With r2SCAN+rVV10, we obtain for a freestanding (101)-oriented Hf0.5Zr0.5O2 thin film 8 cation layers thick, cut from the ferroelectric orthorhombic Pca2_1 phase (polarization along the c axis, alternating Hf/Zr layers, per 37 Å² surface cell: 3 adsorbed H2O per side, 1 H⁺ moved from the positive to the negative side) (remark: not checked against measurements) a layer-averaged bond length for cation layer 1 (layer 1 at the positive polar face) of 2.104 Å, a layer-averaged bond length for cation layer 2 (layer 1 at the positive polar face) of 2.167 Å, a layer-averaged bond length for cation layer 3 (layer 1 at the positive polar face) of 2.139 Å, a layer-averaged bond length for cation layer 4 (layer 1 at the positive polar face) of 2.141 Å, a layer-averaged bond length for cation layer 5 (layer 1 at the positive polar face) of 2.141 Å and a layer-averaged bond length for cation layer 6 (layer 1 at the positive polar face) of 2.140 Å.
Calculations on a freestanding (010)-oriented ZrO2 thin film 4 cation layers thick, cut from the ferroelectric orthorhombic Pca2_1 phase (polar along c, each face carrying 2 × 2 F in place of 2 O per 27 Å²) with r2SCAN+rVV10 (remark: not checked against measurements; it may have no barrier to the lower form; only metastable) yield an average bond length in cation layer 1 from the surface with the higher vacuum level of 2.096 Å, an average bond length in cation layer 2 from the surface with the higher vacuum level of 2.149 Å, an average bond length in cation layer 3 from the surface with the higher vacuum level of 2.146 Å and an average bond length in cation layer 4 from the surface with the higher vacuum level of 2.113 Å.
With r2SCAN+rVV10, we obtain for a freestanding (100)-oriented HfO2 thin film 6 cation layers thick, cut from the ferroelectric orthorhombic Pca2_1 phase (polar axis ∥ c, double-sided NH3 adsorption at 2 per 25 Å² per face) (remark: not checked against measurements; it may have no barrier to the lower form; only metastable) a mean nearest-neighbor cation–anion distance in cation layer 1 from the surface (two-face average) of 2.132 Å, a mean nearest-neighbor cation–anion distance in cation layer 2 from the surface (two-face average) of 2.128 Å and a mean nearest-neighbor cation–anion distance in cation layer 3 from the surface (two-face average) of 2.130 Å.